First-principles data

G0W0 from r2SCAN gives rock-salt BaTe (space group Fm-3m) a bandgap calculated with G0W0 of 3.02 eV.
r2SCAN meta-GGA predicts that Ag2Lu4Na3O10Y (space group P-3m1) has a ΔHf of -2.81 eV per atom.
r2SCAN meta-GGA gives Li2SrGeS4 (space group I-42m) an electron density-of-states effective mass of 0.45 m_e, a valence-band DOS effective mass of 0.91 m_e, a minimum CB to CB+1 separation ΔE_min around the CBM of 2.08 eV, an effective electron mass mn* in the direction of lowest mass of 0.41 m_e, a heaviest principal electron mass of 0.49 m_e and an energy of the lowest opposite-spin conduction state above the conduction band minimum of 0.00 eV.
r2SCAN+rVV10 gives O2Ta2W3Zr2 (space group I4/mmm) a V/N of 14.6 Å^3/atom.
r2SCAN meta-GGA gives H_i in C26Lu6Zr21 (space group R-3m) a binding energy of a single interstitial H atom of 1.39 eV and a ΔV_rel(H_i) of 0.0 Å3.
r2SCAN+rVV10 predicts that IrKTe3 (space group P2_1/m) has a rigidity modulus of 16 GPa and a tensile modulus of 42 GPa.
HSE06 hybrid DFT predicts that X2-O5Sc2Si has a calculated band gap of 6.45 eV.
r2SCAN+U (on a learned potential's structures, which DFT didn't relax again where its forces were small, with any size correction from that potential's own relaxations) gives Ca6Mn5TiO18 (space group P21/c) (ion: H, by: interstitial, directions: 3) a hydrogen interstitial migration energy for three-dimensional diffusion of 0.5 eV.
DFT (PBEsol) predicts that Al4CaLaRh2 (space group P2_1/m) has a magnetic moment per atom of 0.00 μB/atom.
HSE06, as a correction to r2SCAN gives the (100) surface of Ho2MgTe4 (space group Fd-3m) (remark: 4f levels left out) an ionisation energy calculated with HSE06 of 5.94 eV and an electron affinity (EA) from the HSE06 hybrid functional of 4.65 eV.
r2SCAN meta-GGA gives Sc2Si (space group I4/mcm) (remark: the magnetic order is undecided) a maximum local moment m_max of 0.45 Bohr magnetons, a spontaneous magnetization of 0.35 T, a magnitude of the spin polarization at the Fermi level of 4 % and an energy gain of the FM state over the most stable alternative spin configuration of 10 meV per magnetic atom.
r2SCAN meta-GGA predicts that Al2FeNi (space group P4/mmm) has a calculated band gap of 0.00 eV.